First-principles data

[r2SCAN+rVV10 shifted to the HSE06 gap] AsClCu (R-3m, no. 166): RI at 589 nm (polarization ⊥ c) = 2.58, refractive index nc at 589 nm = 3.31
[r2SCAN+rVV10 shifted to the HSE06 gap] C14H34B18CoOS4 (P1, no. 1): principal refractive index at 589 nm (44° from b) = 1.77, refractive index for 589 nm light polarised at an angle of 32° to the a-axis = 1.96, n (λ = 589 nm, E at 17° to c) = 2.29
[r2SCAN+rVV10 shifted to the HSE06 gap] Au2RbSbSe4 (I222, no. 23): real part of the refractive index for E ∥ a at 589 nm = 3.46, index of refraction along b at a wavelength of 589 nm = 3.02, refractive index nc at 589 nm = 2.97
[r2SCAN shifted to the HSE06 gap] GaNa3O6Rh2 (C2/m, no. 12): index of refraction at 589 nm for light polarized perpendicular to the ab-plane = 1.99, real part of the refractive index for E ∥ a at 589 nm = 2.25, index of refraction along b at a wavelength of 589 nm = 2.25
[r2SCAN shifted to the HSE06 gap] BBi3O9Te (P63, no. 173): RI at 589 nm (polarization ⊥ c) = 2.20, refractive index nc at 589 nm = 2.22
[r2SCAN+U shifted to the HSE06 gap] MgFeScO4 (Imma): real part of the refractive index for E ∥ a at 589 nm = 1.99, index of refraction along b at a wavelength of 589 nm = 2.03, refractive index nc at 589 nm = 2.03
[r2SCAN+U+rVV10 shifted to the HSE06 gap] Br12NaV5 (P1, no. 1): principal refractive index at 589 nm approximately along b* = 1.86, principal refractive index at 589 nm (axis nearly normal to the ab plane) = 1.94, refractive index for 589 nm light polarised at an angle of 3° to the a-axis = 1.95
[r2SCAN shifted to the HSE06 gap] FLaSe2 (Cm, no. 8): index of refraction along b at a wavelength of 589 nm = 2.39, n (λ = 589 nm, E at 27° to c) = 2.87, refractive index for 589 nm light polarised at an angle of 52° to the a-axis = 3.25
[r2SCAN+rVV10 shifted to the HSE06 gap] C5H5NOS (Pna21, no. 33): real part of the refractive index for E ∥ a at 589 nm = 2.01, index of refraction along b at a wavelength of 589 nm = 1.65, refractive index nc at 589 nm = 2.02
[r2SCAN+rVV10 shifted to the HSE06 gap] AlBa2SbSe5 (Cmc21, no. 36): real part of the refractive index for E ∥ a at 589 nm = 3.22, index of refraction along b at a wavelength of 589 nm = 2.94, refractive index nc at 589 nm = 3.07
[r2SCAN+rVV10 shifted to the HSE06 gap] As4Ba2PaPm (P2/m, no. 10): refractive index for 589 nm light polarised at an angle of 29° to the a-axis = 3.39, n (λ = 589 nm, E at 47° to c) = 3.26, index of refraction along b at a wavelength of 589 nm = 3.53
[r2SCAN shifted to the HSE06 gap] Rb2CdThO4 (P2/m): principal refractive index at 589 nm (axis nearly normal to the ab plane) = 1.87, refractive index for 589 nm light polarised at an angle of 9° to the a-axis = 1.94, index of refraction along b at a wavelength of 589 nm = 1.96
[r2SCAN+rVV10 shifted to the HSE06 gap] C8H7F3O (P212121): real part of the refractive index for E ∥ a at 589 nm = 1.64, index of refraction along b at a wavelength of 589 nm = 1.62, refractive index nc at 589 nm = 1.73
[r2SCAN+rVV10 shifted to the HSE06 gap] C10H16N6NiO6 (P21/c, no. 14): n (λ = 589 nm, E at 46° to c) = 1.49, refractive index for 589 nm light polarised at an angle of 37° to the a-axis = 1.82, index of refraction along b at a wavelength of 589 nm = 1.87
[r2SCAN+rVV10 shifted to the HSE06 gap] α-dipotassium tetrabromozincate: index of refraction along b at a wavelength of 589 nm = 1.75, index of refraction for 589 nm light polarized perpendicular to the bc-plane = 1.75, refractive index nc at 589 nm = 1.76
[r2SCAN+rVV10 shifted to the HSE06 gap] AcBi2CsLi2 (P-3m1, no. 164): RI at 589 nm (polarization ⊥ c) = 4.66, refractive index nc at 589 nm = 3.13
[r2SCAN+U shifted to the HSE06 gap] Br6CeKLi2 (R3, no. 146): RI at 589 nm (polarization ⊥ c) = 1.70, refractive index nc at 589 nm = 1.69
[r2SCAN+rVV10 shifted to the HSE06 gap] Al2P3Rb3 (P21/m, no. 11): principal refractive index at 589 nm (axis close to the bc-plane normal) = 2.55, n (λ = 589 nm, E at 7° to c) = 2.69, index of refraction along b at a wavelength of 589 nm = 2.75
[r2SCAN+U shifted to the HSE06 gap] F6NiRh (R-3, no. 148): RI at 589 nm (polarization ⊥ c) = 2.01, refractive index nc at 589 nm = 2.16
[r2SCAN shifted to the HSE06 gap] KHf(CO3)(PO4) (P21): index of refraction along b at a wavelength of 589 nm = 1.55, refractive index for 589 nm light polarised at an angle of 14° to the a-axis = 1.59, n (λ = 589 nm, E at 21° to c) = 1.66
[r2SCAN+rVV10 shifted to the HSE06 gap] CsCu2I3 (Cmcm): real part of the refractive index for E ∥ a at 589 nm = 2.12, index of refraction along b at a wavelength of 589 nm = 2.15, refractive index nc at 589 nm = 2.15
[r2SCAN shifted to the HSE06 gap] Bi2O5Ti (Pnma, no. 62): real part of the refractive index for E ∥ a at 589 nm = 2.38, index of refraction along b at a wavelength of 589 nm = 2.38, refractive index nc at 589 nm = 2.31
[r2SCAN shifted to the HSE06 gap] MoO5Sr2 (C2/m, no. 12): index of refraction along b at a wavelength of 589 nm = 1.90, principal refractive index at 589 nm (axis close to the bc-plane normal) = 1.90, n (λ = 589 nm, E at 8° to c) = 1.95
[r2SCAN+rVV10 shifted to the HSE06 gap] PuRb2S4Y (P2/m, no. 10): principal refractive index at 589 nm (axis nearly normal to the ab plane) = 2.13, refractive index for 589 nm light polarised at an angle of 4° to the a-axis = 2.36, index of refraction along b at a wavelength of 589 nm = 2.41
[r2SCAN shifted to the HSE06 gap] F8Hg2LiRb (P-1, no. 2): refractive index for 589 nm light polarised at an angle of 52° to the a-axis = 1.50, refractive index for 589 nm light polarised at an angle of 39° to the a-axis = 2.01, n (λ = 589 nm, E at 41° to c) = 2.66
[r2SCAN+U shifted to the HSE06 gap] InMgO4V (C2/m, no. 12): index of refraction for 589 nm light polarized perpendicular to the bc-plane = 1.92, refractive index nc at 589 nm = 1.93, index of refraction along b at a wavelength of 589 nm = 2.05
[r2SCAN shifted to the HSE06 gap] F12Na6Ru (P-1, no. 2): refractive index for 589 nm light polarised at an angle of 44° to the a-axis = 1.52, principal refractive index at 589 nm (47° from b) = 1.54, principal refractive index at 589 nm (45° from b) = 2.10
[r2SCAN shifted to the HSE06 gap] F5FrPdRb2 (P4/mbm, no. 127): RI at 589 nm (polarization ⊥ c) = 1.57, refractive index nc at 589 nm = 1.59
[r2SCAN shifted to the HSE06 gap] CeO8PuY2 (Pmmm, no. 47): real part of the refractive index for E ∥ a at 589 nm = 3.18, index of refraction along b at a wavelength of 589 nm = 2.62, refractive index nc at 589 nm = 3.24
[r2SCAN shifted to the HSE06 gap] O6Te2Ti (P21/c, no. 14): n (λ = 589 nm, E at 3° to c) = 2.07, index of refraction along b at a wavelength of 589 nm = 2.18, principal refractive index at 589 nm (axis close to the bc-plane normal) = 2.20
[r2SCAN shifted to the HSE06 gap] B2BaGa2O7 (R32, no. 155): RI at 589 nm (polarization ⊥ c) = 1.60, refractive index nc at 589 nm = 1.58
[r2SCAN+rVV10 shifted to the HSE06 gap] C7H10CuO10 (P-1, no. 2): n (λ = 589 nm, E at 47° to c) = 1.47, refractive index for 589 nm light polarised at an angle of 38° to the a-axis = 1.72, principal refractive index at 589 nm (7° from b) = 1.84